- Am2ZnRaO5 [I4/mcm]: r2SCAN meta-GGA 2p orbital population per O atom (occupied states) 5.0, occupied O 2p band center relative to the valence band maximum -3.56 eV
- Fe3O2F2 [Pmma]: r2SCAN+U 3d orbital population per Fe atom (occupied states) 6.2, occupied Fe 3d band center relative to the valence band maximum -3.79 eV, 2p orbital population per O atom (occupied states) 5.3, occupied O 2p band center relative to the valence band maximum -4.21 eV, 2p orbital population per F atom (occupied states) 5.7, occupied F 2p band center relative to the valence band maximum -6.37 eV
- beta-K2SO4-type Tl2SeO4: r2SCAN meta-GGA 6s orbital population per Tl atom (occupied states) 1.9, occupied Tl 6s band center relative to the valence band maximum -2.38 eV, 6p orbital population per Tl atom (occupied states) 0.5, occupied Tl 6p band center relative to the valence band maximum -3.00 eV, 4p orbital population per Se atom (occupied states) 1.4, occupied Se 4p band center relative to the valence band maximum -5.48 eV
- Lu2W3O12 [C2/c]: r2SCAN meta-GGA 5d orbital population per Lu atom (occupied states) 1.1, occupied Lu 5d band center relative to the valence band maximum -3.12 eV, 4f orbital population per Lu atom (occupied states) 14, occupied Lu 4f band center relative to the valence band maximum -1.66 eV, 5d orbital population per W atom (occupied states) 3.1, occupied W 5d band center relative to the valence band maximum -3.92 eV
- PdRh2LaB [P4/mmm]: r2SCAN meta-GGA 5d orbital population per La atom (occupied states) 2.0, EF-referenced center of mass of the occupied La 5d partial DOS -3.45 eV, 4f orbital population per La atom (occupied states) 0.2, EF-referenced center of mass of the occupied La 4f partial DOS -2.81 eV, 4d orbital population per Rh atom (occupied states) 8.3, EF-referenced center of mass of the occupied Rh 4d partial DOS -2.91 eV
- Ni4MgCa2Sb3 [P-4m2]: r2SCAN meta-GGA 3d orbital population per Ni atom (occupied states) 9.1, EF-referenced center of mass of the occupied Ni 3d partial DOS -1.75 eV, 5s orbital population per Sb atom (occupied states) 1.7, EF-referenced center of mass of the occupied Sb 5s partial DOS -10.19 eV, 5p orbital population per Sb atom (occupied states) 4.2, EF-referenced center of mass of the occupied Sb 5p partial DOS -3.68 eV
- AlRh5Mn2B2 [P4/mbm]: r2SCAN meta-GGA 3d orbital population per Mn atom (occupied states) 5.4, EF-referenced center of mass of the occupied Mn 3d partial DOS -2.96 eV, 4d orbital population per Rh atom (occupied states) 8.3, EF-referenced center of mass of the occupied Rh 4d partial DOS -3.04 eV, 3p orbital population per Al atom (occupied states) 2.2, EF-referenced center of mass of the occupied Al 3p partial DOS -3.78 eV
- Zn2Tl2KF7 [I4/mmm]: r2SCAN meta-GGA 3d orbital population per Zn atom (occupied states) 10, occupied Zn 3d band center relative to the valence band maximum -3.44 eV, 2p orbital population per F atom (occupied states) 5.7, occupied F 2p band center relative to the valence band maximum -2.82 eV